DFT results

- trigonal CaMg<sub>2</sub>Bi<sub>2</sub> (#164), P = 1 GPa: GW (G0W0@PBEsol) computed min. direct gap 1.142 eV